HgZn3STe3 in R3m / DFT (PBEsol) / ΔEf: -0.36 eV/atom
ordered AlI0.5Cl0.5Br2 in P1, triclinic / HSE06+D3(BJ) / K0: 21 GPa